Simulation summary

We ran r2SCAN meta-GGA on a Co₃CuAl₄(110) slab (P4/mmm) (10.0 Å film) and found that its mean distance to the nearest neighbour is 2.423 Å, its distance between the film's outermost nuclei is 8.169 Å and its shortest distance between two atoms is 2.355 Å.

When the (10-10) surface of Zr6GaBi2 (P-62m) (13.3 Å film) is calculated with r2SCAN meta-GGA, the mean distance to the nearest neighbour is 2.859 Å, the distance between the film's outermost nuclei is 11.38 Å and the shortest distance between two atoms is 2.707 Å.

We ran r2SCAN meta-GGA on a La₆In₂N(111) slab (Fm3̄m) (17.5 Å film) and found that its mean distance to the nearest neighbour is 2.749 Å, its distance between the film's outermost nuclei is 14.87 Å and its shortest distance between two atoms is 2.503 Å.

When a (100) surface slab of CrP (chromium(III) phosphide) (about 9 Å thick, with Mo for the outermost Cr) is calculated with DFT (PBEsol), the mean distance to the nearest neighbour is 2.300 Å, the height between the outermost atoms is 8.016 Å and the distance from a replaced site to the nearest atom of the rest of the film is 2.256 Å.

We ran HSE06 hybrid DFT on an YSc₂N₃(001) slab (P4/nmm) (13.8 Å film) and found that its mean distance to the nearest neighbour is 2.226 Å, its distance between the film's outermost nuclei is 11.24 Å and its shortest distance between two atoms is 2.206 Å.

When the (110) surface of CaY2Ru (P4/mmm) (7.2 Å film) is calculated with r2SCAN meta-GGA, the mean distance to the nearest neighbour is 3.055 Å, the distance between the film's outermost nuclei is 5.574 Å and the shortest distance between two atoms is 2.749 Å.

When the (11-20) surface of Co4NiCu2 (R3m) (4.9 Å film) is calculated with r2SCAN meta-GGA, the mean distance to the nearest neighbour is 2.372 Å, the distance between the film's outermost nuclei is 3.639 Å and the shortest distance between two atoms is 2.332 Å.

We ran r2SCAN meta-GGA on the (110) surface of ScPt2Si (Cmcm) (3.4 Å film) and found that its mean distance to the nearest neighbour is 2.437 Å, its distance between the film's outermost nuclei is 2.612 Å and its shortest distance between two atoms is 2.373 Å.